Calculated properties

Q: What does r2SCAN with HSE06 band edges give for a Cl atom occupying an O lattice site in trigonal Sr2CaO3 [No. 164] (site 2d at 1/3 2/3 0.85, in the growth that favours it most)?
A: The formation energy at the VBM for charge state +1 is -2.44 eV and the formation energy at the VBM for charge state 0 is 2.41 eV.